Formula, Symmetry, Case, Functional, Remark, Result, measured
KAgSiF6, P312, -, r²SCAN, -, cell volume per atom 15.8 Å³/atom, -
AgCuCdGeS4, I-4, -, r²SCAN, -, lowest zone-center optical phonon frequency (negative if imaginary) 44.55 1/cm, -
Cu2CdGeS2Se2, C2, -, r²SCAN, -, orientationally averaged effective hole mass (harmonic average) 0.274 m0, -
orthorhombic zinc silicon nitride, Pna2_1, sheared by +3.6% between the [001] and [100] axes, GGA-PBEsol, -, E_strain 3.933 meV per atom; shear stress σ_s 3.412 GPa, -
BeZnGe2N4, I-4, -, r²SCAN, -, orientationally averaged effective hole mass (harmonic average) 0.525 m0, -
Ge3S2BrCl, Cm, -, GGA-PBEsol, -, lowest zone-center optical phonon frequency (negative if imaginary) 36.14 1/cm, -
Rb3K2I5, Immm, -, HSE, -, calculated lowest direct band-gap energy E_dir 4.174 eV, -
Na2CaGeCl6, R3, -, vdW-DF-C09, -, lowest zone-center optical phonon frequency (negative if imaginary) 67.20 1/cm, -
Ti4V4C3N, I4mm, -, GGA-PBEsol, -, bulk elastic modulus 226 GPa, -
LiMoOsIn, F-43m, -, r²SCAN, -, ΔH_f -0.02 eV/atom, -
PdCu4Sn, F-43m, -, SCAN, -, cell volume per atom 13.4 Å³/atom, -
Sc2Al3, P4/m, -, PET-MAD-S 1.6 (machine-learned potential), -, cell volume per atom 18.7 Å³/atom, -
CsRb2InBr3Cl, Pm, -, LDA, -, ΔH_f -1.96 eV/atom, -
Al4N3P, P3m1, at 3 GPa, OFR2, -, cell volume per atom 12.3 Å³/atom, -
MgCdRh2N2, P4/mmm, -, GGA-PBEsol, -, ΔH_f 0.05 eV/atom, -
InGaAl2P4, P-42m, -, OFR2, -, cell volume per atom 21.5 Å³/atom, -
Ge13C, I-4m2, biaxially strained by +1% in the (001) plane, HISS, -, E_strain 2.214 meV per atom; ⟨σ_∥⟩ (tension positive) 1.682 GPa, -
CdBe4S4Se, I-4m2, -, MS2, doubtful, electron effective mass 0.42 m0, -
W2MnCr3, Amm2, -, GGA-PBEsol, -, ΔH_f 0.09 eV/atom, -
Mg5Se2Te3, R3m, -, LDA, -, orientationally averaged effective hole mass (harmonic average) 0.514 m0, -
Al4SnSb2Te, I-42m, -, GGA-PBEsol, -, calculated electronic band gap 1.02 eV, -
Y3ScC2Te2, P3m1, -, PET-OMat-S (machine-learned potential), without LO-TO splitting, highest-frequency Γ mode without LO–TO splitting 457 1/cm, -
AgNi2Cu3, P6/mmm, -, HSE, "doubtful: the k-mesh, or the interpolation on it, may be too coarse", density of states within about 0.2 eV of the Fermi energy 0.326 states/eV per atom, -
baddeleyite-type titanium dioxide, -, -, GGA-PBEsol, -, lowest zone-center optical phonon frequency (negative if imaginary) 137.4 1/cm; average lattice thermal conductivity at 300 K 10.61 W/m·K; average κ_L at 300 K (isotopically pure) 10.67 W/m·K, "TiO2 (phase not stated): thermal conductivity = 3.4 W/(m K) (ceramic, commercial substrate)"
PtAu2, P-3m1, -, HISS+SOC, -, cell volume per atom 16.4 Å³/atom, -
CaScLi2Ga2, P-3m1, -, GGA-PBEsol, -, density of states within about 0.2 eV of the Fermi energy 0.622 states/eV per atom, -
NaAg3ZrS4, P-43m, -, GGA-PBEsol, -, second-order elastic constant C44 10.16 GPa; Poisson's ratio from the Hill-averaged bulk and shear moduli 0.336; polycrystalline P-wave velocity 3.706 km/s; polycrystalline shear wave velocity 1.841 km/s; θ_D from elastic constants 212.3 K, -
BaMg2As2O8, R-3, pressurized to 4.5 GPa, HSE06+BSE, -, exciton binding energy (lowest direct state) 0.801 eV; excitation energy of the lowest-lying bright excitonic state 4.952 eV; BSE refractive index at 589 nm 1.845, -
Pb2TeBr2, R-3m, -, LDA, -, electron effective mass 0.20 m0, -
Al2TeSe4, I4/m, "-3% uniaxial strain along [110], other dimensions held", SOGGA, -, lowest zone-center optical phonon frequency (negative if imaginary) 93.71 1/cm; average ε_∞ 10.87; directionally averaged long-wavelength refractive index 3.297, -
LiFeF6, R-3, -, LDA, -, calculated electronic band gap 1.07 eV, -
Sc2HfSe4, Cmmm, -, PET-OMat-S (machine-learned potential), -, lowest zone-center optical phonon frequency (negative if imaginary) 74.46 1/cm, -